compound & space group & case & method & remark & result \\
\hline
Sc4ZrPd5 & P4/mmm & (110) surface, 6.8 Å film & r2SCAN & - & surface energy σ 1.3 J m⁻² \\
(101) Ti3PdNi2 surface & P4/mmm, No. 123 & 10.8 Å film & HSE06 & - & work function Φ 4.1 eV \\
Mg2YAg & - & (110) film, about 7 Å thick, with Cd for the outermost Mg & PBEsol & - & mean density of states in a window of roughly ±0.2 eV centred on E_F 0.795 states/eV per atom \\
RhAl3 & P42/mnm, No. 136 & Ir_Rh defect, 1 in 8 & r2SCAN & - & mean density of states in a window of roughly ±0.4 eV centred on E_F 0.199 states/eV per atom \\
InGa3Se3S & - & neutral V_Se defect (next to 1 Ga and 2 In) in a sheet, 32-atom cell, from the pure elements & r2SCAN & - & formation energy E_f 2.0 eV \\
(110) Rb2LiAlH6 surface & Fm-3m, No. 225 & 8.4 Å film & HSE06 & - & surface energy σ 0.3 J m⁻² \\
C-type lutetium disilicate & - & In_Si defect, 1 in 8 & WC & - & M_tot per cell 0.983 μ_B; largest local spin magnetic moment μ_spin 0.592 μ_B \\
ordered Sn0.3125Ge0.375Si0.3125 & P1, No. 1 & neutral V_Ge defect (site 2 of 6), 32-atom cell & r2SCAN & doubtful: a label or description may not fit the structure that was computed & average displacement of first-nearest-neighbor atoms away from the defect site -0.531 Å \\
Fr2LuAgBr6 & Fm-3m & - & r2SCAN+D3(BJ)-ATM & - & calculated maximum gap around the Fermi energy 3.552 eV; calculated occupied-unoccupied gap 3.552 eV \\
ordered Ga0.25Al0.75As & P3m1, No. 156 & Zn_Al defect (site 2 of 3), 1 in 12 & HSE06 & - & energy of substitution 1.5 eV \\
Zr3SnSe6Te2 & P1, No. 1 & - & mBEEF & - & mean density of states in a window of roughly ±0.4 eV centred on E_F 0.215 states/eV per atom \\
Rb2IrO2F4 & C2/m, No. 12 & - & r2SCAN & - & calculated E_g 0.2 eV \\
Ba2AuSb & P4/mmm, No. 123 & - & r2SCAN & - & mean density of states in a window of roughly ±0.4 eV centred on E_F 0.322 states/eV per atom \\
Ti2CoAl2 & I4mm & neutral Al vacancy (4-fold site), 25-atom cell, from the pure elements & PBEsol & - & formation energy E_f 3.3 eV \\
V3Ru4Zn & R-3m & (11-20) surface, 6.3 Å film & HISS & - & mean density of states in a window of roughly ±0.2 eV centred on E_F 0.457 states/eV per atom \\
(100) LaVNiP2 surface & I-4m2, No. 119 & 3.8 Å film & HSE06 & - & calculated E_g 0.9 eV \\
SbAt3 & R-3, No. 148 & Ge_Sb defect, 25% Ge & rev-vdW-DF2 & - & calculated maximum gap around the Fermi energy 1.442 eV; calculated occupied-unoccupied gap 0.000 eV \\
MgBi2Te4 & R-3m, No. 166 & - & GAM & doubtful: it includes the strain energy of another functional's geometry & ΔE_f -0.2 eV/atom \\
ZrNb3V8 & P3m1 & neutral Nb-on-V antisite (site 1 of 4), 36-atom cell, from the pure elements & PBEsol & - & formation energy E_f 0.4 eV \\
Yb2SnGe2 & P4/mbm, No. 127 & neutral Ge_Sn defect, 30-atom cell, from the pure elements & PET-OMat-S (machine-learned potential) & - & formation energy E_f 0.1 eV \\
LiMnPO5 & P-1, No. 2 & neutral V_O defect (site 4 of 5), 32-atom cell & HSE06 & - & calculated maximum gap around the Fermi energy 2.743 eV; calculated occupied-unoccupied gap 2.743 eV; M_tot per cell 0.000 μ_B; largest local spin magnetic moment μ_spin 3.323 μ_B \\
magnesium metagermanate ilmenite & - & Pt_Mg defect, 1 in 8 & PBEsol & - & M_tot per cell 1.999 μ_B; largest local spin magnetic moment μ_spin 1.284 μ_B; median energy of optical excitations 9.729 eV \\
graţianite (MnBi2S4) & - & neutral V_Bi defect (7-fold site), 28-atom cell, from the pure elements & r2SCAN+rVV10 & not the ground state; doubtful: it includes the strain energy of another functional's geometry & formation energy E_f 2.7 eV \\
V4MoCr3 & Pmmm, No. 47 & Co_Cr defect (14-fold site), 1 in 12 & HSE06 & - & mean density of states in a window of roughly ±0.4 eV centred on E_F 0.587 states/eV per atom \\
BaH4O2Br2 & C2/c, No. 15 & - & r2SCAN & - & volume per atom 16 A^3/atom \\
Zr2TiRuN4 & P21/m, No. 11 & neutral V_Zr defect (site 2 of 2), 32-atom cell & optB88-vdW & - & mean density of states in a window of roughly ±0.4 eV centred on E_F 0.280 states/eV per atom \\
TaNb2W5 & Cmcm & - & PBEsol & - & volume per atom 16 A^3/atom \\
Ti5Co6Ni & Immm, No. 71 & - & PBEsol & - & ΔE_f -0.4 eV/atom \\
ordered In0.6Al0.4Sb & I-4m2, No. 119 & - & LDA & doubtful: it includes the strain energy of another functional's geometry & ΔE_f -0.1 eV/atom \\
PbSn3Se4 & Cmmm, No. 65 & - & PBEsol & - & ΔE_f -0.5 eV/atom \\
SrCaSb2O2Se3 & Cm, No. 8 & - & HSE06 & doubtful: it includes the strain energy of another functional's geometry & mixing enthalpy with respect to C2/m Ca2Sb2O2Se3 and C2/m Sr2Sb2O2Se3 1.744 meV/atom \\
Ti2CrN3 & P-3m1, No. 164 & - & r2SCAN & - & mean density of states in a window of roughly ±0.4 eV centred on E_F 0.321 states/eV per atom; spin polarisation of the electronic states near the Fermi level -26.86 %; largest local spin magnetic moment μ_spin 2.370 μ_B \\